Computed values

[r2SCAN] V_O + N near the interface of a-Al2O3 on bixbyite In2O3(001), 0.1 Å deep in a-Al2O3, measured from interface 1 (remark: one site in one model; shallow levels aren't counted; includes a wider rearrangement of the stack): thermodynamically stable charge state q at EF = Ev of bixbyite In2O3 = 3 e, ground-state defect charge q for εF at the conduction-band minimum of In2O3 (bixbyite) = -1 e